Computed values

Compound  Case  Functional  Remark  Initial-state O 1s binding-energy shift (relative to its element's mean in the defect-free film) [eV]  Initial-state O 1s binding-energy shift (relative to the same atom without the defect) [eV]
amorphous Ga-Zn-O with Ga:Zn = 1:5  O atom (bonded to 4 Zn; 2.37 Å from the defect) at interstitial H (charge +1; as a hydroxyl; nearest metals Zn at 2.3 Å, Zn at 2.3 Å, Zn at 2.5 Å, Zn at 2.6 Å and Zn at 2.6 Å)  r²SCAN  not checked against measurements; a learned potential made the glass; without the cell's charged background, about 0.2 eV higher per unit of positive charge; with the core hole its sign may differ  -0.01  0.10